crystal	space group	case	functional	result
KH3O2	P21/c, monoclinic	Cs dopant on a K site, 1 in 8	GW (G0W0@PBEsol)	calculated width of the largest electronic gap close to EF 7.029 eV; calculated occupied-unoccupied gap 7.029 eV
GeSe	Cm, monoclinic	neutral Ge monovacancy (3-fold site), 30-atom cell, Ge-rich	SevenNet-0 (machine-learned potential)	energy of formation 0.17 eV
Ba2CuGa3Ge4	P-4m2, tetragonal	-	r2SCAN	electronic density of states near the Fermi level (within about 0.4 eV) 0.289 states/eV per atom
thortveitite-type Sc2Ge2O7	-	Nb dopant on a Ge site, 1 in 6	HSE06	substitution energy E_sub -1.55 eV